DFT results

HSE06 gives Ba on Hf's site next to a vacancy of O in monoclinic HfO2 (space group P21/c) (in its lowest form at each charge) (remark: the supercell may bias an open shell's anisotropy; not checked against measurements) an ε(0/-1) − E<sub>VBM</sub> at ΔV/V = -1.5% (hydrostatic) of 4.718 eV, an ε(0/-1) − E<sub>VBM</sub> at ΔV/V = +1.5% (hydrostatic) of 4.647 eV, a CTL (0/-1) referenced to the valence band edge, -2% in-plane biaxial strain on (001) of 4.844 eV, a CTL (0/-1) referenced to the valence band edge, +2% in-plane biaxial strain on (001) of 4.578 eV, a CTL (0/-1) referenced to the valence band edge at -1% strain, uniaxial loading along [100] of 4.742 eV and a CTL (0/-1) referenced to the valence band edge at +1% strain, uniaxial loading along [100] of 4.606 eV.
HSE06 predicts that a manganese–vacancy defect pair (MnGa–VN) in wurtzite GaN (space group P6<sub>3</sub>mc, #186) (ground-state configuration in each charge state) (remark: not checked against measurements) has an ε(0/-1) − E<sub>VBM</sub> at ΔV/V = -1.5% (hydrostatic) of 3.082 eV, a CTL (0/-1) referenced to the valence band edge, -2% in-plane biaxial strain on (001) of 2.822 eV, a defect level E(0/-1) − E<sub>v</sub> in the most stable orientation, uniaxially stressed along [100] to -1% strain of 3.024 eV and a defect level E(0/-1) − E<sub>v</sub> in the most stable orientation, uniaxially stressed along [100] to +1% strain of 3.031 eV.
HSE06 predicts that a sodium–hydrogen defect pair (Na<sub>Zn</sub>–H<sub>i</sub>) in zinc blende ZnS (ground-state configuration in each charge state) (remark: the pair may not be bound; not checked against measurements) has an ε(0/-2) − E<sub>VBM</sub> at ΔV/V = -1.5% (hydrostatic) of 2.835 eV, an ε(0/-2) − E<sub>VBM</sub> at ΔV/V = +1.5% (hydrostatic) of 2.834 eV, an E<sub>v</sub>-referenced 0/-2 charge-state transition energy at -2% biaxial strain in the (001) plane, most favourable orientation of 2.782 eV, an E<sub>v</sub>-referenced 0/-2 charge-state transition energy at +2% biaxial strain in the (001) plane, most favourable orientation of 2.744 eV, a defect level E(0/-2) − E<sub>v</sub> in the most stable orientation, uniaxially stressed along [110] to -1% strain of 2.799 eV and a defect level E(0/-2) − E<sub>v</sub> in the most stable orientation, uniaxially stressed along [110] to +1% strain of 2.814 eV.
HSE06 gives a magnesium–nitrogen defect pair (MgIn–NO) in c-In<sub>2</sub>O<sub>3</sub> (ground-state configuration in each charge state) (remark: the supercell may bias an open shell's anisotropy; not checked against measurements) an ε(+2/+1) − E<sub>VBM</sub> at ΔV/V = -1.5% (hydrostatic) of 1.857 eV, an ε(+2/+1) − E<sub>VBM</sub> at ΔV/V = +1.5% (hydrostatic) of 2.006 eV, an E<sub>v</sub>-referenced +2/+1 charge-state transition energy at -2% biaxial strain in the (001) plane, most favourable orientation of 1.799 eV, an E<sub>v</sub>-referenced +2/+1 charge-state transition energy at +2% biaxial strain in the (001) plane, most favourable orientation of 1.994 eV, a defect level E(+2/+1) − E<sub>v</sub> in the most stable orientation, uniaxially stressed along [110] to -1% strain of 1.893 eV and a defect level E(+2/+1) − E<sub>v</sub> in the most stable orientation, uniaxially stressed along [110] to +1% strain of 1.948 eV.
HSE06 gives a zirconium–hydrogen defect pair (Zr<sub>Sc</sub>–H<sub>i</sub>) in cubic Sc<sub>2</sub>O<sub>3</sub> (space group Ia-3, #206) (ground-state configuration in each charge state) (remark: the pair may not be bound; not checked against measurements) an ε(+2/0) − E<sub>VBM</sub> at ΔV/V = -1.5% (hydrostatic) of 3.447 eV, an ε(+2/0) − E<sub>VBM</sub> at ΔV/V = +1.5% (hydrostatic) of 3.465 eV, an E<sub>v</sub>-referenced +2/0 charge-state transition energy at -2% biaxial strain in the (001) plane, most favourable orientation of 3.425 eV, an E<sub>v</sub>-referenced +2/0 charge-state transition energy at +2% biaxial strain in the (001) plane, most favourable orientation of 3.404 eV, a defect level E(+2/0) − E<sub>v</sub> in the most stable orientation, uniaxially stressed along [110] to -1% strain of 3.445 eV and a defect level E(+2/0) − E<sub>v</sub> in the most stable orientation, uniaxially stressed along [110] to +1% strain of 3.441 eV.
HSE06 gives Mg on Hf's site next to Ti on Hf's site in HfZrO4 (space group Pc) (an ordered alloy, in its lowest form at each charge) (remark: its two charges lie on unlike sites or axes; not checked against measurements) an ε(0/-2) − E<sub>VBM</sub> at ΔV/V = -1.5% (hydrostatic) of 1.159 eV, an ε(0/-2) − E<sub>VBM</sub> at ΔV/V = +1.5% (hydrostatic) of 1.136 eV, a CTL (0/-2) referenced to the valence band edge, -2% in-plane biaxial strain on (001) of 1.143 eV, a CTL (0/-2) referenced to the valence band edge, +2% in-plane biaxial strain on (001) of 1.162 eV, a CTL (0/-2) referenced to the valence band edge at -1% strain, uniaxial loading along [100] of 1.137 eV and a CTL (0/-2) referenced to the valence band edge at +1% strain, uniaxial loading along [100] of 1.153 eV.
HSE06 predicts that a gallium–hydrogen defect pair (Ga<sub>Si</sub>–H<sub>i</sub>) in 4H-SiC (space group P6<sub>3</sub>mc, #186) (ground-state configuration in each charge state) (remark: the pair may not be bound; its two charges lie on unlike sites or axes; not checked against measurements) has an ε(0/-2) − E<sub>VBM</sub> at ΔV/V = -1.5% (hydrostatic) of 2.580 eV, an ε(0/-2) − E<sub>VBM</sub> at ΔV/V = +1.5% (hydrostatic) of 2.579 eV, a CTL (0/-2) referenced to the valence band edge, -2% in-plane biaxial strain on (001) of 2.489 eV, a defect level E(0/-2) − E<sub>v</sub> in the most stable orientation, uniaxially stressed along [100] to -1% strain of 2.521 eV and a defect level E(0/-2) − E<sub>v</sub> in the most stable orientation, uniaxially stressed along [100] to +1% strain of 2.561 eV.
HSE06 gives a zinc–zirconium defect pair (ZnAl–ZrAl) in wurtzite AlN (space group P6<sub>3</sub>mc, #186) (ground-state configuration in each charge state) (remark: not checked against measurements) an ε(+1/0) − E<sub>VBM</sub> at ΔV/V = -1.5% (hydrostatic) of 0.400 eV, an ε(+1/0) − E<sub>VBM</sub> at ΔV/V = +1.5% (hydrostatic) of 0.413 eV, a CTL (+1/0) referenced to the valence band edge, -2% in-plane biaxial strain on (001) of 0.465 eV, a CTL (+1/0) referenced to the valence band edge, +2% in-plane biaxial strain on (001) of 0.329 eV, a defect level E(+1/0) − E<sub>v</sub> in the most stable orientation, uniaxially stressed along [100] to -1% strain of 0.419 eV and a defect level E(+1/0) − E<sub>v</sub> in the most stable orientation, uniaxially stressed along [100] to +1% strain of 0.390 eV.